First-principles data

PBEsol run on α-cristobalite SiO2(101) with 4.9 F per nm², band of the Si-F stretch of F bonded to Si (mixed with the motion of the slab's own bonds; 8 modes per cell), cell area 1.6 nm² (remark: not checked against measurements; rough, from few k-points) finished: integrated IR absorption intensity per cell, summed over both in-plane polarisations = 280 km/mol
RPBE run on ruthenium at the Σ5 (310)[001] symmetric tilt grain boundary in fcc copper, 0.81 nm² per solute atom (remark: only its sign in r2SCAN was checked against measurements) finished: Rice-Wang embrittlement energy per solute atom, signed negative for embrittlers and positive for cohesion enhancers, solute at its lowest-energy site on either fracture surface = 0.01 eV
RPBE//rev-vdW-DF2 run on the reaction BC* → B* + C* on Si-terminated tetragonal WSi2(112) (remark: not checked against measurements; an adsorbed atom has sunk below the surface; the surface itself rearranges) finished: ΔE of reaction with adsorbates at infinite separation = 0.92 eV
RPBE run on interstitial O at the 52.2° Σ75 asymmetric GB in bcc W with (3 -4 0)/(2 -11 10) planes, site ranked 106 of 117 by stability with a machine-learned interatomic potential (1 = most stable), 0.66 solute atoms/nm² (remark: not checked against measurements; it moved off that site as it relaxed) finished: E_seg relative to the most stable site in bulk W (negative if bound) = -1.05 eV
PBEsol run on lone ruthenium atom on rhodium (111) carrying 25% of a monolayer of iodine (remark: the same calculation in r2SCAN+rVV10 missed its lab check on metal adatoms; the adatom is metastable, as it's lower once it enters or rearranges the surface; functionals disagree on its spin; the added element's arrangement is assumed) finished: Eb of the adatom relative to the free atom (negative = bound) = -5.547 eV
DD-r2SCAN run on wurtzite BeO [P63mc], vacancy of Be next to a vacancy of O, in its lowest form at each charge (remark: its two charges lie on unlike sites or axes; not checked against measurements) finished: (-/2-) double acceptor level above the valence band = 7.19 eV, pressure coefficient of ε(-1/-2) − EV = -2 meV/GPa, pressure coefficient of the (-1/-2) transition level relative to the conduction band, as depth below the CBM = 53 meV/GPa
DD-RSH-CAM run on polar orthorhombic ZrO2, vanadium substitutional on Zr finished: shortest V–O bond length, q = +1 = 1.64 Å, displacement of V from the lattice site in charge state +1 = 0.21 Å, shortest V–O bond length, q = 0 = 1.71 Å, displacement of V from the lattice site in charge state 0 = 0.27 Å, shortest V–O bond length, q = -1 = 2.02 Å, displacement of V from the lattice site in charge state -1 = 0.12 Å
rev-vdW-DF2 run on Co(CH2CCH2)(CO)* fragmentation step giving Co(CH2CCH2)* + CO* on an Co(0001) slab finished: TS Co···C distance (bond cleavage) = 2.96 Å, ν‡ (magnitude of the imaginary frequency, fixed slab) = 73 cm^-1, net adsorbate charge at the transition state from Bader analysis = -0.86 e, change in forward activation energy on including zero-point energy = -0.02 eV
PBEsol on r2SCAN geometries run on TaC [Fm-3m], Mn migration by the vacancy mechanism, on C's site, paired with a vacancy of C (remark: the same calculation in r2SCAN missed its lab check) finished: Ea for diffusion at constant cv = 2.00 eV
harmonic transition-state theory on rev-vdW-DF2 run on decomposition SiICH2CHCH2* → SiCH2CHCH2* + I* over MnP-structured RhSi (011), Si termination, axes b < a < c (remark: this method missed its lab check on barriers) finished: log10 of the rate constant of the forward reaction in s⁻¹ at 200 °C = 9.7, log10 of the rate constant of the forward reaction in s⁻¹ at 300 °C = 10.2, log10 of the rate constant of the forward reaction in s⁻¹ at 400 °C = 10.6, log10(k_rev/s⁻¹) at 300 °C, per site at unit coverages = 8.6
rev-vdW-DF2//r2SCAN+rVV10 run on initially bare TiN(100), after replacing 2.8 N per nm² by 2 O each, 0.71 nm² cell (remark: a rebuilt layer, which a real surface needn't reach) finished: Φ = 5.32 eV, work function shift with respect to the unmodified surface = 2.13 eV
RPBE on r2SCAN geometries run on cubic Mo [Im-3m, #229], interstitial nitrogen at a coherent (112) twin boundary (remark: not checked against measurements; may not be converged with the cell's size) finished: defect–fault interaction energy at the energetically preferred fault site, negative if attractive = -1.267 eV
PBEsol run on polar orthorhombic (Pca21) HfO2 with Y on 3.12% of the cation sites, Gd on 3.12% of the cation sites and compensating vacancies on 1.56% of the O sites, stress-free, one quasi-random Hf30YGdO63 cell, uniform polarization reversal through the tetragonal structure (remark: not checked against measurements; the tetragonal structure is distorted) finished: energy barrier to polarisation reversal, ΔEb = 64.1 meV per formula unit, energy difference between the reversed and initial states at fixed dopant positions = 18.7 meV per formula unit, spontaneous polarization Ps (half the switched charge along c) = 49.5 μC cm⁻²
optB88-vdW//rev-vdW-DF2 run on CHC adsorbed on Al/Sc-terminated Al3Sc(111), surface cell area 1.16 nm² (remark: not checked against measurements; lies above a mixture of thinner and denser layers in rev-vdW-DF2) finished: average formation energy per adsorbed species at 3.4 per square nanometre, relative to CH4 and H2 in the gas phase = 3.04 eV
r2SCAN-D4//ωB97X-D3(BJ) run on gas-phase dissociative electron attachment e⁻ + PhNHMe → Ph + NHMe⁻, parent molecule: N-methylaniline (remark: not checked against measurements) finished: thermochemical threshold at 0 K = 3.72 eV
TASK on r2SCAN geometries run on diamond (Fd-3m) with N on 0.781% of the C sites (1.4×10²¹ cm⁻³), periodic array of neutral dopants, at the undoped r2SCAN lattice, site symmetry 3m, no spin-orbit coupling (remark: not checked against measurements) finished: total moment μ_tot per dopant = 1 μB, local magnetization on N = 0.18 μB, magnetization on the sites adjacent to N = 0.43 μB